PbK₂SSe [P1̄, #2], neutral V_Se, 30-atom cell, from the pure elements / hybrid DFT (HSE06) / formation energy: 2.62 eV
Al₆GaAs₆Sb [Cm, #8], neutral As_Al (site 2 of 6), 42-atom cell, from the pure elements / vdW-DF2 (remark: doubtful: it includes the strain energy of another functional's geometry) / formation energy: 2.63 eV
Zn₃Ba₄Ge [Pmm2, #25], neutral V_Zn (site 1 of 3), 32-atom cell, from the pure elements / hybrid DFT (HSE06) (remark: doubtful: it includes the strain energy of another functional's geometry) / formation energy: 0.65 eV
Ge6Si5C3 [Cm], neutral Si vacancy (site 5 of 5), 28-atom cell, from the pure elements / rev-vdW-DF2 (remark: doubtful: it includes the strain energy of another functional's geometry) / formation energy: 1.14 eV
BiCu₂Sc₂ [P4/mbm, #127], neutral V_Bi, 30-atom cell, from the pure elements / GAM (remark: doubtful: it includes the strain energy of another functional's geometry) / formation energy: 2.74 eV
La₅Si₂Te [Fmmm, #69], neutral Si_Te, 32-atom cell, from the pure elements / hybrid DFT (HSE06) (remark: doubtful: it includes the strain energy of another functional's geometry) / formation energy: 1.27 eV
Pd₂HfMg [P6₃/mmc, #194], neutral Hf_Mg, 32-atom cell, from the pure elements / hybrid DFT (HSE06) (remark: doubtful: it includes the strain energy of another functional's geometry) / formation energy: 0.47 eV
Y₂I₃ [C2/m, #12], neutral V_I (site 3 of 3), 30-atom cell, I-rich / r2SCAN+D3(BJ) / formation energy: 3.68 eV
In₇CuLa₂ [P4mm, #99], neutral V_In (site 2 of 5), 30-atom cell, from the pure elements / SOGGA (remark: doubtful: it includes the strain energy of another functional's geometry) / formation energy: 0.06 eV
Pt₂Y₇Se₂ [Imm2, #44], neutral V_Pt, 33-atom cell, from the pure elements / PET-OMat-S (machine-learned potential) / formation energy: 3.40 eV
Mo₄TaN₅ [Amm2, #38], neutral V_N (site 2 of 5), 50-atom cell, from the pure elements / PET-OMat-S (machine-learned potential) / formation energy: 0.33 eV
Zr2IBr5 [Amm2], neutral I-on-Br antisite (site 2 of 3), 32-atom cell, from the pure elements / HSE06+D3(BJ) (remark: doubtful: it includes the strain energy of another functional's geometry) / formation energy: 0.44 eV
NbRhSi [Pnma], neutral Si-on-Rh antisite, 24-atom cell, from the pure elements / r2SCAN+SOC (remark: doubtful: it includes the strain energy of another functional's geometry) / formation energy: 2.03 eV
ZrMo2N3 [P63/mcm], neutral Mo-on-Zr antisite, 36-atom cell, from the pure elements / MACE-MPA-0 (machine-learned potential) / formation energy: 1.64 eV
YMg₄Ca₅ [P4/mmm, #123], neutral V_Y, 40-atom cell, from the pure elements / DFT (PBEsol) (remark: doubtful) / formation energy: 0.92 eV
Ga3AlN2Sb2 [P1], neutral Sb vacancy (next to 2 Al, 2 Ga and 4 Sb), 32-atom cell, from the pure elements / MACE-MPA-0 (machine-learned potential) / formation energy: 0.46 eV
W₃NbS₄Se₄ [P6̄m2, #187], neutral V_Se (site 1 of 2), 36-atom cell, from the pure elements / DFT (LDA) (remark: doubtful: it includes the strain energy of another functional's geometry) / formation energy: 3.31 eV
RuZr₂Ge₂ [P4/mbm, #127], neutral Hᵢ, 30-atom cell, from the pure elements / hybrid DFT (HSE06) (remark: doubtful: it includes the strain energy of another functional's geometry) / formation energy: -0.84 eV
SrCaHgP2 [Cmc21], neutral P-on-Hg antisite, 30-atom cell, from the pure elements / DFT (r2SCAN) / formation energy: 1.67 eV
Al₃Ir₄Fe [P4/mmm, #123], neutral V_Al (site 3 of 3), 32-atom cell, from the pure elements / MACE-MPA-0 (machine-learned potential) / formation energy: 2.69 eV
ordered Hf₀.₅Ti₀.₅I₃ [P3̄1m, #162], neutral Arᵢ, 24-atom cell, from the pure elements / r2SCAN+rVV10 (remark: doubtful: the cells may differ in a second way, such as a distortion that only some of them made, so their differences needn't come from the stated change) / formation energy: 1.17 eV
InGaF6 [P-31c], neutral In-on-Ga antisite, 48-atom cell, from the pure elements / hybrid DFT (HSE06) (remark: doubtful: it includes the strain energy of another functional's geometry) / formation energy: 0.84 eV
AuCo₂V₂ [P4/mbm, #127], neutral Co_Au, 30-atom cell, from the pure elements / DFT (PBEsol) / formation energy: 0.38 eV
CuAg₂PTe₄ [I4̄, #82], neutral V_Ag (site 2 of 2), 32-atom cell, from the pure elements / DFT (r2SCAN) / formation energy: 0.43 eV
AlVLa₃S₇ [P6₃, #173], neutral Al_La, 24-atom cell, from the pure elements / r2SCAN+rVV10 (remark: not the ground state; doubtful: it includes the strain energy of another functional's geometry) / formation energy: 4.89 eV
Pt₃SnS₄Se₄ [Cm, #8], neutral V_Se (site 4 of 4), 36-atom cell, from the pure elements / r2SCAN+D3(BJ) (remark: doubtful: it includes the strain energy of another functional's geometry) / formation energy: 2.62 eV
Pd₄La₂As₃Te [P4̄m2, #115], neutral V_As (5-fold site), 30-atom cell, from the pure elements / hybrid DFT (HSE06) (remark: doubtful: it includes the strain energy of another functional's geometry) / formation energy: 2.69 eV
Nb2MoRu [Fm-3m], neutral Ru vacancy, 32-atom cell, from the pure elements / DFT (r2SCAN) / formation energy: 3.19 eV
MnWNb₁₄ [P4/mmm, #123], neutral Mn_Nb (site 4 of 5), 32-atom cell, from the pure elements / PET-OMat-S (machine-learned potential) / formation energy: 0.11 eV
BaPt2As2 [I4/mmm], neutral Pt vacancy, 25-atom cell, from the pure elements / PET-MAD-S 1.6 (machine-learned potential) / formation energy: 1.29 eV
PtMg₁₁Sr [P1̄, #2], neutral Sr_Mg (next to 8 Mg and 2 Pt), 26-atom cell, from the pure elements / hybrid DFT (HSE06) (remark: doubtful: it includes the strain energy of another functional's geometry) / formation energy: 1.49 eV
Al₃Ga₄As₇ [P1, #1], neutral Asᵢ, 42-atom cell, from the pure elements / DFT (r2SCAN) / formation energy: 3.76 eV